DFT results

formula, system, functional, calculated min. direct gap [eV], energy difference ΔE with respect to the unstrained lattice [meV/atom], shear stress component [GPa], experiment
wurtzite ZnS, "+4.5% shear, axes [1-100] and [0001]", HSE06, 3.271, 3.649, 1.299, "unstrained ZnS (2H, P63mc): band gap 3.91 eV (2 K, gap at Gamma)"